Within r²SCAN on HSE06 geometries, Au on C's site in C in Fd-3m (charge -1, spin 1, about C3v symmetry, nucleus: C with 4 C at 1.50 to 1.57 Å, 2.57 Å from the atom with the most spin, mean of 6 alike) (remark: in a test radical the isotropic part was over 25% off the all-electron value) is found to have a ¹³C Fermi contact term a of -6.49 MHz and a dipolar ¹³C hyperfine coupling constant T (A∥ = a_iso + 2T) of -0.47 MHz.